First-principles data

When γ-Pd₂Zn₁₁ is calculated with r²SCAN, the density ρ is 8.45 g cm⁻³, the energy above the lowest-energy combination of other phases is -21 meV per atom, the E_coh per atom is 2.14 eV/atom and the electronic DOS g(E_F) is 0.14 per eV per atom.